Computed values

- rhombohedral Pb₄Sb₂S₅Te₂ (R3̄m), uniaxial [11̄00] strain of -1.6%: r²SCAN+rVV10 conduction-band effective mass 0.13 m₀
- 33R-silicon carbide, under uniaxial strain of +1.6% in the [0001] direction, other dimensions fixed: GGA-PBEsol m_h* (harmonic average over directions) 0.700 m₀, strain energy 4.392 meV atom⁻¹, σ_uniaxial (tensile > 0) 8.415 GPa [experiment: unstrained SiC (4H, P63mc): hole mass = 1 m_e (density-of-states)]
- Ag3AuCl4 (I4/mmm): PBE+D3(BJ) density of states N(E) averaged over approximately E_F ± 0.2 eV 0.082 states/eV per atom
- tetragonal BaNbMnP₂ (I4̄m2): GGA-PBE density of states N(E) averaged over approximately E_F ± 0.2 eV 0.504 states/eV per atom, spin polarization ratio near the Fermi energy -18.00 %, largest local magnetic moment (spin contribution) 2.983 μB